- K2LiP [Cmcm]: DFT (LDA) volume 26.2 Å³/atom